## GeC (germanium carbide) (space group R3̄m), at 1.5 GPa
PBE+D3 results
volume per atom: 15.5 Å3/atom